DFT results

ZrNb$_{2}$CN$_{2}$ (Imm2) by PBEsol+DMFT -> largest lasting moment of a d shell in the paramagnet 0.082 μB, largest instantaneous moment of a d shell 1.628 μB, mass enhancement of the quasiparticles 1.080